Q: What does DFT (PBEsol) give for the Bi_Ge defect in ordered Ge₀.₂Si₀.₈ in C2/m (1-in-6 replacement)?
A: The ΔE_sub is 1.6 eV.